First-principles data

Rb2SF4Br2 (I4/mmm) by MS2 (remark: doubtful) → electron effective mass m* 0.49 mₑ
SrC2N2Se2 (C2/c) by r²SCAN (remark: doubtful) → electron effective mass m* 1.37 mₑ
Pb3Ta2O8 (R-3m) by PBEsol → electron effective mass m* 1.33 mₑ
Ba4SbTe2Cl (I4/mmm) by PBEsol (remark: doubtful) → electron effective mass m* 0.36 mₑ
CuHg2GaTe3S (P1) by HSE06 → electron effective mass m* 0.06 mₑ
CaCu2Te2 (P-3m1) by BEEF-vdW (remark: doubtful) → electron effective mass m* 0.20 mₑ
SrCaYAgSe4 (P2/m) by r²SCAN → electron effective mass m* 0.45 mₑ
YSbO2F2 (P-4m2) by LDA → electron effective mass m* 0.47 mₑ
AgGaSiSe4 (I-4) by PBEsol → electron effective mass m* 0.18 mₑ
CaPbMo2O8 (I-4) by LDA → electron effective mass m* 1.94 mₑ
ordered K0.5Na0.5TlO (Cm) by EV93 → electron effective mass m* 0.43 mₑ
SrTaNO2 (P4mm) by MS0 → electron effective mass m* 0.52 mₑ
CsRb2MnO4 (I-4) by r²SCAN → electron effective mass m* 1.42 mₑ
HfZrSnS6 (R3) by rVV10 (remark: doubtful: the gap is so narrow that the bands may be inverted) → electron effective mass m* 0.61 mₑ
KCaBN2 (I-4m2) by PBEsol → electron effective mass m* 0.52 mₑ
Sc2InYN4 (P2/m) by PBEsol → electron effective mass m* 0.27 mₑ
CsPbO6I (P312) by PBEsol+D3 → electron effective mass m* 0.52 mₑ
Zn2Cd4SeTe5 (P3m1) by HSE06 → electron effective mass m* 0.11 mₑ
Y2SeS2 (C2/m) by r2SCAN+D3(BJ) → electron effective mass m* 0.44 mₑ
Na5PS (P4/mmm) by PBEsol → electron effective mass m* 0.13 mₑ
MgB2O4 (C2/c) by r²SCAN → electron effective mass m* 0.56 mₑ
ordered Rb3Au2Br0.5Cl0.5 (I4/mmm) by BEEF-vdW (remark: doubtful) → electron effective mass m* 0.39 mₑ
CaInAlS4 (Cmcm) by r²SCAN → electron effective mass m* 0.30 mₑ
Ge2Bi2S5 (P-3m1) by rVV10 → electron effective mass m* 0.22 mₑ